Sc4SeS4 (C2/m) by WC → theoretical E_g 0.0 eV
TlCuTiS3 (P21/m) by PET-OMAD-S (machine-learned potential) → formation energy -0.9 eV atom⁻¹